{"formula": "monoclinic NbW3S3Se5", "sg": "Pm, No. 6", "case": "nitrogen incorporated on the sulfur sublattice (site 2 of 3), 1 of 6 replaced", "xc": "rVV10", "substitution energy [eV]": 1.64}
{"formula": "trigonal SnGeTe3", "sg": "P-31m, No. 162", "case": "two-dimensional structure, 2 layers thick", "xc": "rVV10", "DOS within ~0.2 eV of E_F [states/eV per atom]": 0.431}
{"formula": "rhombohedral Na2InBiI6", "sg": "R3, No. 146", "case": "neutral indium-on-sodium antisite defect (site 1 of 2), 40 atoms per supercell, pure elements as reference", "xc": "r2SCAN+D3(BJ)", "E_f [eV]": 2.19}
{"formula": "tetragonal CaCo2SiGe", "sg": "I4mm, No. 107", "case": "neutral nitrogen interstitial, 25 atoms per supercell, pure elements as reference", "xc": "r2SCAN", "E_f [eV]": -0.07}
{"formula": "SbSeI", "sg": "Pnma", "case": "Te substituting for I, 8.33% Te", "xc": "r2SCAN+D3(BJ)", "unit-cell parameter a [angstrom]": 8.846, "b-axis lattice constant [angstrom]": 4.145, "unit cell dimension c [angstrom]": 10.48, "mean distance between the dopant and its 2 nearest neighbours [angstrom]": 2.961, "change in average atomic volume [%]": -0.186}
{"formula": "rhombohedral Sr2PdAl", "sg": "R3m, No. 160", "xc": "HSE06", "calculated E_g [eV]": 0.00}
{"formula": "monoclinic NaSnF2Cl", "sg": "P21/m, No. 11", "case": "neutral missing chlorine atom, 30-site supercell", "xc": "r2SCAN", "net spin magnetization integrated over the cell [μ_B]": 1, "largest on-site spin moment [μ_B]": 0.107}
{"formula": "rhombohedral Sc8C3N", "sg": "R-3m, No. 166", "case": "neutral missing scandium atom (next to 3 C), 24 atoms per supercell, pure elements as reference", "xc": "r2SCAN", "E_f [eV]": 4.51}
{"formula": "orthorhombic RhSi2", "sg": "Cmce, No. 64", "case": "neutral silicon self-interstitial, 48-site supercell", "xc": "HISS", "DOS within ~0.4 eV of E_F [states/eV per atom]": 0.195}
{"formula": "Zr3V2C5", "sg": "C2/m", "xc": "r2SCAN+D3(BJ)", "DOS within ~0.4 eV of E_F [states/eV per atom]": 0.384}
{"formula": "tetragonal CaSc2Pt3", "sg": "P4/mmm, No. 123", "case": "silver incorporated on the platinum sublattice (14-fold site), 1 of 12 replaced", "xc": "LDA", "DOS within ~0.4 eV of E_F [states/eV per atom]": 0.539}
{"formula": "tetragonal Sr2Zn3As2O2 (1 0 0)", "sg": "I4/mmm, No. 139", "case": "8.1 Å thick", "xc": "HSE06", "E_vac − E_CBM [eV]": 2.95}
{"formula": "hexagonal Ti2In (11-20)", "sg": "P63/mmc, No. 194", "case": "4.7 Å thick", "xc": "PBEsol", "workfunction [eV]": 4.35}
{"formula": "ZrSnS3Se", "sg": "Pmn21", "case": "sheet, 3 layers", "xc": "LDA", "remark": "doubtful", "ionization potential [eV]": 6.43}
{"formula": "tetragonal WCo2Al", "sg": "P4/mmm, No. 123", "xc": "HSE06", "DOS within ~0.2 eV of E_F [states/eV per atom]": 0.216, "mean Fermi velocity ⟨v_F⟩ [10⁵ m/s]": 7.672}
{"formula": "monoclinic Pd2Au3In2", "sg": "C2/m, No. 12", "xc": "r2SCAN", "unit-cell parameter a [angstrom]": 8.873, "b-axis lattice constant [angstrom]": 4.160, "unit cell dimension c [angstrom]": 6.803, "volumetric mass density [g/cm³]": 13.88, "mean NN distance [angstrom]": 2.806, "β angle of the conventional unit cell [degrees]": 100.1}
{"formula": "HfZr2PtTe8", "sg": "P3m1", "case": "neutral Zr vacancy (site 2 of 2), 36-atom cell", "xc": "rVV10", "remark": "doubtful: the cell's symmetry or starting geometry may have kept it from a lower structure", "DOS within ~0.4 eV of E_F [states/eV per atom]": 0.426}
{"formula": "monoclinic lanthanum diarsenide (0 0 1)", "sg": "P21/c, No. 14", "case": "15.2 Å thick", "xc": "HSE06", "surface energy [J/m2]": 1.00}
{"formula": "triclinic Ga2TeSe2", "sg": "P1, No. 1", "xc": "PET-OMat-S+D3(BJ) (machine-learned potential)", "bulk elastic modulus [GPa]": 32}
{"formula": "FrNbF6", "sg": "R-3", "xc": "PBEsol", "Hill-averaged shear modulus G_H [GPa]": 5.27, "VRH Young's modulus [GPa]": 12.42, "C11 [GPa]": 15.46, "C12 [GPa]": 0.38, "C13 [GPa]": 1.62}
{"formula": "tetragonal ZrAg2In (1 1 0)", "sg": "P4mm, No. 99", "case": "4.5 Å thick", "xc": "HSE06", "workfunction [eV]": 4.11}
{"formula": "hexagonal cesium hydride", "sg": "P-6m2, No. 187", "case": "rubidium incorporated on the cesium sublattice, 1 of 18 replaced", "xc": "r2SCAN", "unit-cell parameter a [angstrom]": 4.300, "unit cell dimension c [angstrom]": 3.923, "mean distance between the dopant and its 6 nearest neighbours [angstrom]": 3.083, "change in average atomic volume [%]": -0.946}
{"formula": "CsNa2F3", "sg": "Immm", "case": "(010) surface, 4.6 Å film", "xc": "PBEsol", "E_vac − E_CBM [eV]": 1.05}
{"formula": "SnPt3S4Se4", "sg": "Cm", "case": "neutral Se vacancy (site 4 of 4), 36-atom cell", "xc": "HSEsol", "calculated largest E_g near the Fermi energy [eV]": 0.361, "calculated HOMO-LUMO gap [eV]": 0.361}
{"formula": "monoclinic In6AlP7", "sg": "Cm, No. 8", "case": "neutral missing indium atom (site 3 of 3), 28-site supercell", "xc": "PBEsol", "calculated largest E_g near the Fermi energy [eV]": 0.549, "calculated HOMO-LUMO gap [eV]": 0.000}
{"formula": "monoclinic USbAsO6", "sg": "Cm, No. 8", "case": "two-dimensional structure, 2 layers thick", "xc": "rVV10+U", "energy of cleavage [J/m2]": 0.59}
{"formula": "tetragonal BaAgBi (1 0 0)", "sg": "P4/nmm, No. 129", "case": "12.4 Å thick", "xc": "r2SCAN", "mean NN distance [angstrom]": 3.082, "slab thickness d between the centres of the outermost atoms [angstrom]": 10.35, "smallest interatomic separation [angstrom]": 2.874}
{"formula": "keatite (SiO2)", "sg": "P43212", "case": "Ga substituting for Si (site 1 of 2), 1 in 12", "xc": "HSEsol", "remark": "doubtful", "calculated HOMO-LUMO gap [eV]": 0.193}
{"formula": "cubic Bi5Se8", "sg": "F-43m, No. 216", "xc": "r2SCAN+D4+SOC", "DOS within ~0.4 eV of E_F [states/eV per atom]": 0.343}
{"formula": "orthorhombic SrPdIn (0 0 1)", "sg": "Pnma, No. 62", "case": "8.5 Å thick", "xc": "vdW-DF3-opt2", "remark": "doubtful: it includes the strain energy of another functional's geometry", "surface energy [J/m2]": 0.94}
{"formula": "rhombohedral VW8Mo4", "sg": "R-3m, No. 166", "xc": "HSE06", "remark": "doubtful: it includes the strain energy of another functional's geometry", "formation energy per atom [eV/atom]": -0.04}
{"formula": "tetragonal Sc5Te4", "sg": "I4/m, No. 87", "case": "neutral helium interstitial, 27-site supercell", "xc": "PBEsol", "DOS within ~0.4 eV of E_F [states/eV per atom]": 1.000}